Computed values

LAK predicts that zinc-blende GaN (F-43m) has a bulk modulus K of 171 GPa. Experimentally, GaN (wurtzite, P63mc) has a bulk modulus of 195 GPa.

MACE-MPA-0 (machine-learned potential) predicts that Al5Ru (Amm2, No. 38) has a bulk modulus K of 112 GPa.

r²SCAN predicts that CoRu2Mn (Imm2, No. 44) has a calculated E_gap of 0.00 eV.

SevenNet-0+D3(BJ) (machine-learned potential) predicts that Al2YN3 (Cmc2_1, No. 36) (+1% [010] uniaxial strain) has a cell volume per atom of 12.4 Å3/atom.

optB88-vdW gives Nb3W2Mo2 (Fmm2) a calculated E_gap of 0.00 eV.

PBEsol predicts that CoPtNiAl (Pmmm) has a density of states within about 0.2 eV of the Fermi energy of 1.028 states/eV per atom, an average electron speed at the Fermi level of 2.380 10⁵ m/s, a spin polarization near the Fermi level of -57.30 %, a maximum site-projected spin moment of 1.223 μ_B, a directionally averaged bare plasma frequency of 4.353 eV and a mean ρ_0 × λ over crystal directions of 8.666 10⁻¹⁶ Ω m².

PBE gives Ta2O5 (Cmmm, No. 65) (-2% [010] uniaxial strain) (remark: without LO-TO splitting) a maximum zone-center phonon frequency (no LO-TO splitting) of 862 1/cm.

LDA predicts that ordered W0.5Mo0.5O3 (P2_1/m, No. 11) ((001)-plane biaxial strain: +1.5%) has a hole effective mass (harmonic mean over directions) of 1.708 m_0.